Calculated properties

The (100) surface of TiW2NbO8 (Cmmm) (10.1 Å film) was studied in HSE, where its computed band gap E_g equals 0.0 eV.
In₄SbSe₃ (I4/mmm) was studied in PET-MAD-S 1.6 (machine-learned potential), where its elastic constant C44 equals 23.68 GPa, its ν_VRH equals 0.286, its speed of sound (longitudinal, polycrystalline) equals 3.763 km s⁻¹, its polycrystalline shear wave velocity equals 2.059 km s⁻¹ and its Debye temperature Θ_D from the average sound velocity equals 231.4 K.
Within GGA-PBEsol, SnPbGe₆Se₆Te₂ (Pm) is found to have an energy relative to the composition-weighted average of SnGe₃Se₃Te and PbGe₃Se₃Te in their R3m forms of 0.223 meV atom⁻¹.
the AgIn₅(010) surface (Cmmm) (film thickness 6.5 Å) was studied in GGA-PBEsol, where its computed band gap E_g equals 0.0 eV.
Within r²SCAN, CoNiAgSb₄ (C2/m) (remark: doubtful: it includes the strain energy of another functional's geometry) is found to have a heat of formation of 0.0 eV/atom.
Within r2SCAN+D3(BJ), an atomically thin sheet of AgGaP₂Se₆ (P3̄1c) (number of layers: 1) is found to have a computed E_g^dir of 1.405 eV. Experimentally, bulk AgGaP2Se6 (α, orthorhombic, Pbca) has a band gap of 2.6 eV.
the Mg₃IrAu₂(110) surface (P4/mmm) (film thickness 11.0 Å) was studied in HSE (remark: doubtful: it includes the strain energy of another functional's geometry), where its surface formation energy equals 1.3 J/m².
the SrPd₄Bi₂(001) surface (P4₂/mnm) (film thickness 10.9 Å) was studied in r²SCAN, where its average nearest-neighbour interatomic distance equals 2.798 angstrom, its film thickness t from the outermost nuclear positions equals 9.027 angstrom and its shortest nearest-neighbor distance equals 2.650 angstrom.
Within HSE06+D3(BJ), an atomically thin sheet of Ti₂VSn₂S₁₀ (C2/m) (2L) is found to have a net magnetization of 0.1 Bohr magnetons per atom.
the Li₂AcBS₄(100) surface (I4̄2m) (film thickness 15.8 Å) was studied in r²SCAN, where its CBM depth below vacuum equals 4.0 eV.
Within r2SCAN+rVV10, neutral V_K (next to 1 Cl and 5 H) in K₄H₃Cl (Cmmm) (48-atom supercell) is found to have a computed widest band gap in the vicinity of the Fermi level of 4.112 eV and a computed HOMO-LUMO gap of 0.000 eV.
Within SG4, the (111) surface of Ti3Ga (Pm-3m) (6.9 Å film) is found to have a work function Φ of 4.2 eV.